Computed values

RPBE//rev-vdW-DF2 gives the surface reaction CH$_2$CCHC(ads) + O(ads) → CHCCHC(ads) + OH(ads) on Ru(0001) (remark: not checked against measurements) a reaction energy with each species adsorbed separately of 0.48 eV.

rev-vdW-DF2 gives CHCCHCHCO(a) → CCHCHCO(a) + CH(a) on the molybdenum (110) surface (remark: not checked against measurements) a reaction energy with each species adsorbed separately of -0.16 eV.

RPBE//rev-vdW-DF2 predicts that the reaction CHCHCCO* → CHCHC* + CO* on Ir(111) (remark: not checked against measurements) has a reaction energy with each species adsorbed separately of -0.99 eV.

r2SCAN+rVV10 gives the reaction O-H* + HfCp(NMe2)3 → O-Hf(C5H5)(NMe2)2* + HNMe2 (HfCp(NMe2)3 = (cyclopentadienyl)tris(dimethylamido)hafnium) at a full inhibitor layer of pyrrole (bound by pyrrole + OH* → C4H4N* + H2O; 3.3 per nm²) on amorphous HfO$_2$ surface bearing 6.7 OH groups per nm² (slab cell with a surface area of 1.19 nm²) (remark: not checked against measurements; a surface atom is drawn up, over an unknown barrier; one patch of a glass that a learned potential made; other bonds change too) a final-state energy with products adsorbed, relative to reactants at infinite separation of -0.16 eV and a ΔE$_{rxn}$ (separated reactants → separated products) of -0.08 eV.

optB88-vdW//rev-vdW-DF2 predicts that the decomposition of surface-bound CH$_3$C(O)$_2$N to surface-bound CH$_3$C(O)O and nitrogen adatom on Cu(111) (remark: not checked against measurements) has a reaction energy with each species adsorbed separately of -0.89 eV.